Q: What does HSE give for an iridium-for-hafnium substitution in monoclinic HfO<sub>2</sub> (#14) (charge -2, spin 1/2, about C1 symmetry, nucleus: O with 1 Ir at 1.93 Å and 2 Hf at 2.01 to 2.12 Å, 1.93 Å from the atom with the most spin) (remark: this charge is never the stable one)?
A: The principal ¹⁷O hyperfine value (smallest in size) is 10.3 MHz, the principal ¹⁷O hyperfine value (middle in size) is 12.8 MHz, the principal ¹⁷O hyperfine value (largest in size) is -33.8 MHz and the core-polarization part of the isotropic ¹⁷O hyperfine coupling is 11.0 MHz.

Q: What does HSE give for an aluminum-for-lanthanum substitution neighboring a nitrogen-for-oxygen substitution in hexagonal La<sub>2</sub>O<sub>3</sub> (charge +2, spin 1/2, on the O site with 4 La at a mean 2.39 Å, about C1 symmetry, nucleus: O with 1 N at 1.37 Å and 5 La at 2.70 to 3.11 Å, 1.37 Å from the atom with the most spin)?
A: The principal ¹⁷O hyperfine value (smallest in size) is 16.0 MHz, the principal ¹⁷O hyperfine value (middle in size) is 19.7 MHz, the principal ¹⁷O hyperfine value (largest in size) is -114 MHz and the core-polarization part of the isotropic ¹⁷O hyperfine coupling is 35.7 MHz.

Q: What does HSE give for Re on Al's site in alpha-Al2O3 (R-3c) (charge +2, spin 1, about C1 symmetry, nucleus: O with 3 Al at 1.91 to 2.10 Å and 1 Re at 1.99 Å, 1.99 Å from the atom with the most spin)?
A: The principal ¹⁷O hyperfine value (smallest in size) is 1.47 MHz, the principal ¹⁷O hyperfine value (middle in size) is 2.23 MHz, the principal ¹⁷O hyperfine value (largest in size) is -9.23 MHz and the core-polarization part of the isotropic ¹⁷O hyperfine coupling is 2.06 MHz.

Q: What does HSE give for a cadmium-for-tin substitution in tetragonal rutile O<sub>2</sub>Sn (charge 0, spin 1, about D2h symmetry, nucleus: O with 2 Sn at 2.04 to 2.05 Å and 1 Cd at 2.15 Å, with the most spin, mean of 4 alike)?
A: The principal ¹⁷O hyperfine value (smallest in size) is 1.16 MHz, the principal ¹⁷O hyperfine value (middle in size) is 1.82 MHz, the principal ¹⁷O hyperfine value (largest in size) is -64.5 MHz and the core-polarization part of the isotropic ¹⁷O hyperfine coupling is 18.7 MHz.

Q: What does HSE give for a carbon-for-oxygen substitution neighboring potassium in an interstitial position in alpha-quartz O<sub>2</sub>Si (charge +1, spin 1, about C1 symmetry, nucleus: O with 2 Si at 1.61 to 1.62 Å, 2.77 Å from the atom with the most spin)?
A: The principal ¹⁷O hyperfine value (smallest in size) is -0.13 MHz, the principal ¹⁷O hyperfine value (middle in size) is 1.01 MHz, the principal ¹⁷O hyperfine value (largest in size) is -7.14 MHz and the core-polarization part of the isotropic ¹⁷O hyperfine coupling is 2.28 MHz.

Q: What does HSE give for Zn on Ti's site in rutile TiO2 (P42/mnm) (charge -1, spin 1/2, about Cs symmetry, nucleus: O with 2 Ti at 2.09 Å and 1 Zn at 2.11 Å, with the most spin) (remark: this charge is never the stable one)?
A: The principal ¹⁷O hyperfine value (smallest in size) is 79.8 MHz, the principal ¹⁷O hyperfine value (middle in size) is 80.2 MHz, the principal ¹⁷O hyperfine value (largest in size) is -312 MHz and the core-polarization part of the isotropic ¹⁷O hyperfine coupling is 113 MHz.

Q: What does HSE give for S on O's site in MgO (Fm-3m) (charge +3, spin 1/2, about C1 symmetry, nucleus: O with 6 Mg at 2.12 to 2.28 Å, 2.51 Å from the atom with the most spin) (remark: this charge is never the stable one)?
A: The principal ¹⁷O hyperfine value (smallest in size) is 14.3 MHz, the principal ¹⁷O hyperfine value (middle in size) is 15.0 MHz, the principal ¹⁷O hyperfine value (largest in size) is -161 MHz and the core-polarization part of the isotropic ¹⁷O hyperfine coupling is 49.9 MHz.

Q: What does HSE give for a nitrogen-for-oxygen substitution neighboring a phosphorus-for-silicon substitution in zircon (O<sub>4</sub>SiZr) (charge +1, spin 1/2, about Cs symmetry, nucleus: O with 1 P at 1.54 Å and 2 Zr at 2.20 to 2.42 Å, 2.43 Å from the atom with the most spin)?
A: The principal ¹⁷O hyperfine value (smallest in size) is 3.46 MHz, the principal ¹⁷O hyperfine value (middle in size) is 4.01 MHz, the principal ¹⁷O hyperfine value (largest in size) is -6.96 MHz and the core-polarization part of the isotropic ¹⁷O hyperfine coupling is 2.88 MHz.